Simulation summary

[PET-OMAD-S (machine-learned potential)] GaSbNP in P3m1: incompressibility = 69 GPa
[MACE-MPA-0 (machine-learned potential)] TaZn2Sb in I-4m2: incompressibility = 141 GPa
[SG4] NaCuC2 in P4/mmm: incompressibility = 44 GPa
[DFT-PBEsol] HfZrTi2As2 in I4mm: incompressibility = 152 GPa
[DFT-PBEsol] NaAg3HfS4 in P-43m: incompressibility = 39 GPa
[DFT-PBEsol] CsMgSb in P4/nmm: incompressibility = 20 GPa
[DFT (LDA)] Li6H5F in C2/m: incompressibility = 46 GPa
[DFT-PBEsol] NiMgZn5 in P4/mmm: incompressibility = 83 GPa
[DFT-HSE06] LaNi4In in F-43m: incompressibility = 125 GPa
[MACE-MPA-0 (machine-learned potential)] Cd2CoSn in P6_3/mmc: incompressibility = 80 GPa
[PET-OMat-S (machine-learned potential)] MgHfZrZn in P4mm: incompressibility = 71 GPa
[SevenNet-l3i5 (machine-learned potential)] FeCo4Ni in P3m1: incompressibility = 205 GPa